First-principles data

Within r2SCAN+rVV10, the reaction F(g) → F(surface) on initially bare cubic TaN(100), after adsorbing 15.6 F per nm² (0.77 nm² cell) (remark: not checked against measurements; a rebuilt layer, which a real surface needn't reach; r2SCAN+rVV10's magnetism here may be an artefact; the slab may be too thin; the starting surface has a lower form) is found to have a coverage-averaged reaction energy, 0 → this coverage of -5.54 eV. Within LAK on r2SCAN geometries, an O atom (neighbours Zn at 1.98 Å (which has 4 O), Ga at 2.04 Å (5 O), In at 2.12 Å (5 O), In at 2.25 Å (6 O); 5.03 Å from the defect) at an O vacancy holding one H (charge 0; as H on metal; the missing O was bonded to 1 In and 2 Ga; nearest metals Ga at 1.7 Å, In at 2.2 Å, Ga at 2.4 Å, Ga at 3.4 Å and Ga at 3.8 Å) in amorphous mixed oxide of indium, gallium and zinc in the atomic proportions 2:3:1 (remark: not checked against measurements; a learned potential made the glass; this form is never the stable one in HSE06) is found to have an isotropic hyperfine interaction constant of the ¹⁷O nucleus of -75.0 MHz, a smallest-magnitude principal component of the oxygen-17 hyperfine interaction of -62.0 MHz, a principal ¹⁷O hyperfine coupling constant of intermediate magnitude of -62.0 MHz and a ¹⁷O hyperfine coupling Azz (largest-magnitude principal value) of -102 MHz. A C atom (in C2H5; bonded to 3 H and C) of the adsorbed product of the step ZnEt2 → ZnEt* + Et* on Cu(110) (clean surface) (coverage 0.93 per nm²) was studied in r2SCAN ΔSCF on r2SCAN+rVV10 geometries (remark: its lab check passed, but had no case like this; the product may have lower forms), where its C 1s BE (vs. EF, one-point calibration to experiment) equals 284.18 eV. the gas-phase protolysis Pt(MeCp)(CH3)2I + HI → Pt(MeCp)(CH3)I2 + CH4 was studied in ωB97X-D3(BJ), where its entropy of reaction at 298 K and 1 bar equals -10.4 J/(mol K) and its ΣZPE(products) − ΣZPE(reactants) equals 7.7 kJ/mol. the gas-phase dissociative electron attachment e⁻ + As(NHMe)3 → As(NHMe)2 + NHMe⁻ was studied in B2GP-PLYP-D3(BJ)//ωB97X-D3(BJ) (remark: not checked against measurements), where its thermochemical threshold Eth(0 K) equals 2.38 eV. La_C in 4H-carborundum (4H polytype, hexagonal (h) C site, charge +2, 1 unpaired electron, La relaxed off the site, no free-carrier scattering, averaged over directions) was studied in HSE06 (partly with r2SCAN force constants) + T-matrix and Boltzmann transport (remark: the same calculation in r2SCAN missed its lab check on dopants that give free carriers; the defect's scattering is probably a little low; leaves out scattering by the defect's spin or reorientation; from a small supercell, whose images affect the defect strongly), where its κph (T = 300 K, n_def = 1 × 10¹⁷ cm⁻³) equals 465 W/(m K), its κL at 300 K with 1 × 10¹⁸ defects/cm³ equals 427 W/(m K), its lattice thermal conductivity at 300 K for a defect concentration of 1 × 10¹⁹ cm⁻³ equals 299 W/(m K) and its 300 K lattice thermal conductivity at a defect density of 1E20 cm-3 equals 118 W/(m K). The Si_N–B_Si center in beta-trisilicon tetranitride in P63/m, No. 176 (on the N site with 3 Si neighbours at a mean 1.73 Å, net spin 0 μB at charge 0 and 1 μB at charge -1) was studied in DFT (r2SCAN) (remark: the same atoms are lower as another defect; one charge is never the lowest (negative U); such energies were too low in their lab check), where its vertical optical ionization energy, electron to the conduction band, initial charge state -1 equals 2.50 eV, its vertical luminescence energy for valence-band hole capture, initial defect charge -1 equals 2.49 eV and its vertical hole photoionization energy of the defect in charge state 0 equals 4.98 eV. the reaction CuI* → Cu* + I* on Al-terminated θ-CuAl2(001) precovered with 21.9 Cu per nm² (1.46 nm² cell) was studied in optB88-vdW//rev-vdW-DF2 (remark: the same calculation in rev-vdW-DF2 missed its lab check on clean surfaces' barriers; the surface itself rearranges; the layer rearranges into a lower form than its reference; the layer has a lower arrangement that the search missed; the barrier may be far too high, as the path may not begin at the reactant's lowest pose; counts from the reactant's rearranged layer; the top may be too high, as its layer is in a higher form than the reactant's; the layer is metastable; the products may have a lower form, or attract; the top lies below the separated reactants or products), where its reverse barrier referenced to the products adsorbed separately equals -0.33 eV.